DFT results

In5RhPr (space group P4/mmm)
functional: r2SCAN
incompressibility: 75 GPa

PdCoLa3 (space group P2_1/c)
functional: r2SCAN
Pd 4d electron count per atom (filled states): 9.2
occupied Pd 4d band center relative to the Fermi level: -3.37 eV

CaPO3F·2H2O (space group P-1)
functional: r²SCAN+rVV10
H 1s electron count per atom (filled states): 0.4
normalized first moment of the occupied H 1s projected density of states about the VBM: -6.63 eV
P 3p electron count per atom (filled states): 1.0
normalized first moment of the occupied P 3p projected density of states about the VBM: -4.61 eV
O 2p electron count per atom (filled states): 5.1
normalized first moment of the occupied O 2p projected density of states about the VBM: -2.64 eV

AgRb2I3 (space group Pnma)
functional: r²SCAN+rVV10
mean net atomic charge of Rb from Bader analysis: 0.83 e
mean net atomic charge of Ag from Bader analysis: 0.30 e
mean net atomic charge of I from Bader analysis: -0.65 e

Ni2SrF6 (space group P-31m)
functional: r²SCAN+U
me* (∥ ab): 11 mₑ
electron mass parallel to the c-axis: 8.2 mₑ

Li4MnBr6F (space group F-43m)
functional: r²SCAN+U+rVV10
formation enthalpy: -1.61 eV/atom

Sn2CuCa (space group Cmcm)
functional: r2SCAN
N(EF): 0.32 per eV per atom

Pb2IO7P (space group P2_1/c)
functional: r2SCAN
mean net atomic charge of Pb from Bader analysis: 1.53 e
mean net atomic charge of P from Bader analysis: 3.85 e
mean net atomic charge of I from Bader analysis: 2.67 e
mean net atomic charge of O from Bader analysis: -1.37 e